the (021) Li$_{3}$BP$_{2}$O$_{8}$ surface [C2/c, monoclinic] was studied in DFT-r2SCAN, where its surface energy equals 0.6 J/m². Within r2SCAN+rVV10, MgMnTa2Se6 [P1] (remark: the magnetic order is undecided) is found to have a max. atomic moment of 4.22 μ_B, a magnetization of 0.11 T, a Fermi-level spin polarization magnitude of 11 % and an energy change from FM to the most stable non-FM ordering of -32 meV per magnetic atom. TiMo$_{4}$Re$_{2}$Se$_{8}$ [P-1, triclinic] was studied in DFT-r2SCAN, where its density equals 7.58 g/cc, its energy above the convex hull of competing phases equals 78 meV per atom and its crystal binding energy relative to isolated atoms equals 4.81 eV/atom. Within r2SCAN+DMFT at 600 K with a fixed double counting, L12 Fe$_{3}$Ge (double counting: fixed, bands: r2scan, kelvin: 600) is found to have a magnetic-ion contribution to the states at the poorer edge of the DMFT gap (0 if there is no gap or a wide band sets it) of 0.00 %. Within r2SCAN+rVV10, Cr2GeTe3 [P21/m] is found to have a density of 6.16 g/cc, an energy above the convex hull of competing phases of 32 meV per atom, a crystal binding energy relative to isolated atoms of 3.52 eV/atom and a DOS at E$_{F}$ of 0.25 per eV per atom. MgTaO$_{3}$ [P-1, triclinic] was studied in DFT-r2SCAN, where its theoretical direct band gap equals 0.99 eV. Be3SiB2 [R-3m] was studied in DFT-r2SCAN, where its average volume per atom equals 9 Å3/atom. Within DFT-r2SCAN, GaRhF$_{6}$ [P2$_{1}$/c, monoclinic] is found to have a net magnetization of 0.0 μ_B/atom. CsFeO$_{2}$ [Pbcm, orthorhombic] was studied in r2SCAN+U, where its net magnetization equals 0.0 μ_B/atom. Within r2SCAN+rVV10, Ag$_{2}$Be$_{2}$SnS$_{5}$ [P1, triclinic] is found to have a density of 4.38 g/cc, an energy above the convex hull of competing phases of 64 meV per atom and a crystal binding energy relative to isolated atoms of 3.93 eV/atom. Within DFT-r2SCAN, MgNb$_{3}$Fe$_{2}$Co$_{2}$Al$_{16}$ [P4/mmm, tetragonal] is found to have a formation energy from the elements of -0.3 eV/atom. MnFe$_{2}$F$_{8}$ [Cmmm, orthorhombic] (transition: Néel) was studied in HSE06 fit to orders, where its paramagnetic Curie temperature θ$_{p}$ by energy-mapping analysis with HSE06 equals -434 K.